First-principles data

Task: estimate the rev-vdW-DF2 result for solid BiNi(thd)2(hfac)3 (molecular crystal, P-1, Z = 2 (primitive cell), ordered model of the disordered structure).
Answer: d_avg(Ni–O) 2.016 Å, d_avg(Bi–O) 2.437 Å, shortest intermolecular d(F···H) 2.36 Å, shortest intermolecular d(F···C) 3.03 Å, nearest H–H distance between neighbouring molecules 2.24 Å and shortest intermolecular d(Bi···C) 4.16 Å

Q: What does rev-vdW-DF2 give for solid Ni(thd)2(phen) (molecular crystal, P-1, Z = 2 (primitive cell), ordered model of the disordered structure)?
A: The d_avg(Ni–O) is 2.023 Å, the d_avg(Ni–N) is 2.044 Å, the shortest intermolecular d(O···H) is 2.28 Å, the shortest intermolecular d(C···H) is 2.59 Å, the nearest C–C distance between neighbouring molecules is 3.24 Å and the shortest intermolecular d(Ni···C) is 4.33 Å.